DFT results

| Compound | Space group | Functional | Remark | Theoretical band gap [eV] |
|---|---|---|---|---|
| C4H3BF2LiNO4 | Pnma, No. 62 | hybrid DFT (HSE06) | - | 5.69 |
| KIrH2Cl8 | P-1, No. 2 | hybrid DFT (HSE06) | - | 1.16 |
| AgSbF6 (silver hexafluoroantimonate) | P42/mcm, No. 132 | DFT (r2SCAN) | - | 2.25 |
| K3TlIn2I6 | C2/m, No. 12 | r²SCAN+rVV10 | - | 2.81 |
| C15H12ClN3O | P-1, No. 2 | hybrid DFT (HSE06) | - | 3.85 |
| C20H16ClNO | P-1 | hybrid DFT (HSE06) | - | 2.67 |
| CaTiO(PO4) | C2/c | hybrid DFT (HSE06) | - | 2.98 |
| CrMnGaN | P-3m1 | hybrid DFT (HSE06) | - | 0.00 |
| CuClF4 | P2/c, No. 13 | hybrid DFT (HSE06) | - | 1.46 |
| Ba3InPu2O9 | P-3m1 | hybrid DFT (HSE06) | - | 1.41 |
| SrB2O(OH)6·2H2O | P-1, No. 2 | hybrid DFT (HSE06) | - | 7.10 |
| Ba2AuS | Pmmn, No. 59 | hybrid DFT (HSE06) | - | 0.00 |
| C13H14ClN3O3Pt | P-1, No. 2 | r²SCAN+rVV10 | - | 2.09 |
| RbSr2OsO5 | Immm, No. 71 | hybrid DFT (HSE06) | - | 2.61 |
| C15H13Br2MnN3 | P-1, No. 2 | hybrid DFT (HSE06) | - | 3.06 |
| CsOsOBr4 | C2/m, No. 12 | hybrid DFT (HSE06) | - | 0.32 |
| DyErO2S | P3m1, No. 156 | DFT (r2SCAN) | 4f levels left out | 3.41 |
| Ce2NiS4 | P21/m, No. 11 | DFT (r2SCAN) | - | 0.00 |
| CuNiCoF6 | C2/c | hybrid DFT (HSE06) | - | 3.26 |
| K2PuSbS4 | P2/m, No. 10 | hybrid DFT (HSE06) | - | 1.95 |
| LiAcMgSe3 | P21/m | hybrid DFT (HSE06) | - | 2.43 |
| Sr2Rh3Cu | R-3m, No. 166 | DFT (r2SCAN) | - | 0.00 |
| Rb2TbErTe4 | P2/m, No. 10 | hybrid DFT (HSE06) | 4f levels left out | 1.94 |
| LaPt2CuGa2 | Cmmm | DFT (r2SCAN) | - | 0.00 |
| Ni2In-type calcium hydride | - | hybrid DFT (HSE06) | - | 1.50 |
| Cs4Re6Se13 | C2/c, No. 15 | hybrid DFT (HSE06) | - | 1.84 |
| Nd2OSeF2 | P63/m | hybrid DFT (HSE06) | 4f levels left out | 3.67 |
| Li2Hf(OH)6 | R-3 | hybrid DFT (HSE06) | - | 7.28 |
| C21H40N8O11 | P1, No. 1 | hybrid DFT (HSE06) | - | 5.94 |
| MgMnSc4S8 | R3m, No. 160 | hybrid DFT (HSE06) | - | 2.39 |
| CeTb3N4 | P2/c, No. 13 | DFT (r2SCAN) | 4f levels left out | 0.00 |
| CsDyMnCl6 | P312 | hybrid DFT (HSE06) | 4f levels left out | 5.48 |